Simulation summary

Q: What does ωB97M-V/SMD//B3LYP-D4 with no outer waters give for [Hg(C2H5NO2)(OH)]⁺(aq) (distorted T-shaped, singlet, ligand bound by 1 amine N and 1 carboxyl O, protonated at carboxyl O; ligand, in any protonation state: glycinate)?
A: The q_IAO(Hg) is 1.33 e, the intrinsic atomic orbital charge on the glycinate ligand is 0.30 e, the OH ligand charge (IAO) is -0.63 e and the max q_IAO(H) is 0.440 e.

Q: What does ωB97M-V/SMD//B3LYP-D4 with no outer waters give for aqueous-phase [Hg(SO4)(H2O)5] (octahedral, singlet, ligand bound by 1 sulfuryl O; ligand, in any protonation state: sulfate)?
A: The q_IAO(Hg) is 1.51 e, the sum of IAO partial charges over the atoms of the SO4 ligand is -1.69 e, the mean q_IAO per H₂O ligand is 0.04 e and the max q_IAO(H) is 0.435 e.

Task: estimate the ωB97M-V/SMD//B3LYP-D4 with no outer waters result for Hg(C2H3N3)(H2O)5²⁺ (aq) (octahedral, singlet, ligand bound by 1 ring N, protonated at ring N; ligand, in any protonation state: 1,2,4-triazole).
Answer: q_IAO(Hg) 1.49 e, intrinsic atomic orbital charge on the 1,2,4-triazole ligand 0.25 e, mean q_IAO per H₂O ligand 0.05 e and max q_IAO(H) 0.440 e

Q: What does ωB97M-V/SMD//B3LYP-D4 with no outer waters give for [Hg(OH)3]− in water (T-shaped, singlet)?
A: The q_IAO(Hg) is 1.33 e, the mean IAO charge of the hydroxo ligands is -0.78 e and the max q_IAO(H) is 0.388 e.